PBEsol (partly with r²SCAN force constants) + T-matrix and Boltzmann transport run on ZnInGaO4 (space group R3m, rhombohedral), vanadium at the In position, ordered model, charge +1, 1 unpaired electron, no free-carrier scattering, 1e20 defects/cm³, averaged over directions (remark: the same calculation in r2SCAN missed its lab check on dopants that give free carriers; the defect's scattering is probably a little low; leaves out scattering by the defect's spin or reorientation; the change in the bonds probably reaches beyond the atoms calculated; the real, disordered material conducts heat much less well; sensitive to a small gap between the defect's levels) finished: κ_lat at room temperature with the defect modeled as a pure force-constant perturbation = 19.0 W/(m K)